Simulation summary

* Mn3SiH (space group P4mm): r²SCAN magnetic moment 0.0 μB/atom
* tetragonal Co2CsS2 (space group I4/mmm, no. 139): r²SCAN density 5.03 g/cm³, energy above competing phases 46 meV/atom, cohesive energy 3.93 eV/atom, states at Fermi level 0.45 per eV per atom
* orthorhombic GaMn2NaO4 (space group Pmn21, no. 31): r²SCAN calculated band gap 1.2 eV
* cubic manganese phosphide (MnP) (space group Fm-3m, no. 225): r²SCAN formation energy -0.5 eV/atom [experimental value: MnP (phase not stated): formation enthalpy -96.3 kJ/mol (298 K, relative to white phosphorus)]
* tetragonal MnKTe2 (space group I-4m2, no. 119): r²SCAN volume 34 Å³/atom
* FeF3 (space group R32): r2SCAN+U calculated least direct gap 3.92 eV
* L21 SnMnNi2: r²SCAN strain at the best simple match to Co(0001) that keeps its symmetry 0.6 %
* tetragonal GaNi3Mn (space group I4mm, no. 107): r²SCAN largest atomic moment 3.57 μB, magnetisation 0.96 T, size of the spin polarisation at Fermi level 27 %, lead of parallel spins over the best other order 4 meV per magnetic atom
* full-Heusler TiFe2Si: r²SCAN density 6.93 g/cm³, energy above competing phases -37 meV/atom, cohesive energy 5.20 eV/atom
* cubic Co2FeTi (space group Fm-3m, no. 225): r²SCAN magnetic moment 1.4 μB/atom
* LaMnSiF (space group P4/nmm): r²SCAN formation energy -1.9 eV/atom
* anti-K2NiF4-type Ca4Sb2O: r2SCAN+rVV10 formation energy -1.9 eV/atom